Simulation summary

Mg$_{3}$Ni$_{2}$IrIn$_{3}$ (P$\bar{6}$2m, No. 189) by r2SCAN -> free-carrier plasma energy without interband screening 4.55 eV, minimum unscreened plasma energy over polarizations 4.31 eV, energy of the lowest plasmon mode 13.38 eV, plasmonic quality factor −ε$_{1}$/ε$_{2}$ at 633 nm 0.26, α$_{s}$ (opaque sample) 38 %, daylight transmission at 10 nm thickness 28 %
Sr$_{2}$Au$_{3}$Sn (Imm2, No. 44) by r2SCAN -> free-carrier plasma energy without interband screening 4.03 eV, minimum unscreened plasma energy over polarizations 3.61 eV, energy of the lowest plasmon mode 9.95 eV, plasmonic quality factor −ε$_{1}$/ε$_{2}$ at 633 nm 0.45, α$_{s}$ (opaque sample) 40 %, daylight transmission at 10 nm thickness 42 %
SmNiGe$_{3}$ (Cmmm, No. 65) by r2SCAN -> free-carrier plasma energy without interband screening 4.04 eV, minimum unscreened plasma energy over polarizations 2.48 eV, energy of the lowest plasmon mode 16.20 eV, α$_{s}$ (opaque sample) 45 %, daylight transmission at 10 nm thickness 23 %, bandwidth of hyperbolic dispersion 0.00 eV
ordered ScHf$_{0.25}$Zr$_{0.75}$N$_{2}$ (R$\bar{3}$m, No. 166) by r2SCAN -> free-carrier plasma energy without interband screening 6.41 eV, minimum unscreened plasma energy over polarizations 6.18 eV, energy of the lowest plasmon mode 2.41 eV, width of the transparency window above the plasmon 0.40 eV, plasmonic quality factor −ε$_{1}$/ε$_{2}$ at 633 nm 4.6, α$_{s}$ (opaque sample) 29 %
AgAu$_{5}$Zn$_{6}$ (Cmmm, No. 65) by r2SCAN -> free-carrier plasma energy without interband screening 8.75 eV, minimum unscreened plasma energy over polarizations 8.62 eV, energy of the lowest plasmon mode 11.47 eV, plasmonic quality factor −ε$_{1}$/ε$_{2}$ at 633 nm 1.2, α$_{s}$ (opaque sample) 18 %, daylight transmission at 10 nm thickness 30 %
La$_{5}$Ni$_{2}$Pd$_{5}$ (C2/m, No. 12) by r2SCAN -> free-carrier plasma energy without interband screening 2.83 eV, minimum unscreened plasma energy over polarizations 2.56 eV, energy of the lowest plasmon mode 10.56 eV, plasmonic quality factor −ε$_{1}$/ε$_{2}$ at 633 nm 0.10, α$_{s}$ (opaque sample) 44 %, daylight transmission at 10 nm thickness 28 %
Sn4Bi3 (R-3m) by r²SCAN+rVV10 -> free-carrier plasma energy without interband screening 7.10 eV, minimum unscreened plasma energy over polarizations 6.04 eV, energy of the lowest plasmon mode 5.00 eV, plasmonic quality factor −ε$_{1}$/ε$_{2}$ at 633 nm 4.0, α$_{s}$ (opaque sample) 8 %, daylight transmission at 10 nm thickness 19 %
DyIrSi3 (I4mm) by r2SCAN -> free-carrier plasma energy without interband screening 4.23 eV, minimum unscreened plasma energy over polarizations 4.15 eV, energy of the lowest plasmon mode 18.73 eV, α$_{s}$ (opaque sample) 44 %, daylight transmission at 10 nm thickness 21 %, bandwidth of hyperbolic dispersion 0.00 eV
SrCu$_{6}$Ge$_{2}$ (P4/mmm, No. 123) by r2SCAN -> free-carrier plasma energy without interband screening 5.48 eV, minimum unscreened plasma energy over polarizations 5.04 eV, energy of the lowest plasmon mode 14.02 eV, plasmonic quality factor −ε$_{1}$/ε$_{2}$ at 633 nm 0.54, α$_{s}$ (opaque sample) 35 %, daylight transmission at 10 nm thickness 28 %
Ti$_{2}$FeRh (Fm$\bar{3}$m, No. 225) by r2SCAN -> free-carrier plasma energy without interband screening 4.65 eV, energy of the lowest plasmon mode 12.60 eV, α$_{s}$ (opaque sample) 42 %, daylight transmission at 10 nm thickness 19 %, mean imaginary dielectric constant ε₂ due to interband transitions at wavelengths of 800 to 2500 nm 30
Ag$_{3}$Zn$_{2}$Ga$_{2}$ (C2/m, No. 12) by r2SCAN -> free-carrier plasma energy without interband screening 7.89 eV, minimum unscreened plasma energy over polarizations 7.06 eV, energy of the lowest plasmon mode 10.90 eV, plasmonic quality factor −ε$_{1}$/ε$_{2}$ at 633 nm 1.1, α$_{s}$ (opaque sample) 20 %, daylight transmission at 10 nm thickness 18 %
orthorhombic W2MoMnB4 (Pmm2) by r2SCAN -> free-carrier plasma energy without interband screening 4.84 eV, minimum unscreened plasma energy over polarizations 4.34 eV, plasmonic quality factor −ε$_{1}$/ε$_{2}$ at 633 nm 0.04, α$_{s}$ (opaque sample) 39 %, daylight transmission at 10 nm thickness 20 %, bandwidth of hyperbolic dispersion 0.00 eV
Sr2Au4AlGe3 (P-4m2) by r2SCAN -> free-carrier plasma energy without interband screening 5.21 eV, minimum unscreened plasma energy over polarizations 4.76 eV, energy of the lowest plasmon mode 12.94 eV, plasmonic quality factor −ε$_{1}$/ε$_{2}$ at 633 nm 0.26, α$_{s}$ (opaque sample) 39 %, daylight transmission at 10 nm thickness 32 %
Sc3Bi2Se (C2/m) by r²SCAN+rVV10 -> free-carrier plasma energy without interband screening 3.33 eV, minimum unscreened plasma energy over polarizations 3.19 eV, energy of the lowest plasmon mode 16.14 eV, α$_{s}$ (opaque sample) 57 %, daylight transmission at 10 nm thickness 32 %, bandwidth of hyperbolic dispersion 0.00 eV
AgGa8Al5 (I-4) by r2SCAN -> free-carrier plasma energy without interband screening 4.90 eV, minimum unscreened plasma energy over polarizations 4.82 eV, energy of the lowest plasmon mode 14.01 eV, plasmonic quality factor −ε$_{1}$/ε$_{2}$ at 633 nm 0.74, α$_{s}$ (opaque sample) 20 %, daylight transmission at 10 nm thickness 8 %
Ti$_{6}$CuSe$_{2}$ (P$\bar{6}$2m, No. 189) by r2SCAN -> free-carrier plasma energy without interband screening 2.27 eV, minimum unscreened plasma energy over polarizations 1.17 eV, energy of the lowest plasmon mode 11.24 eV, plasmonic quality factor −ε$_{1}$/ε$_{2}$ at 633 nm 0.06, α$_{s}$ (opaque sample) 42 %, daylight transmission at 10 nm thickness 22 %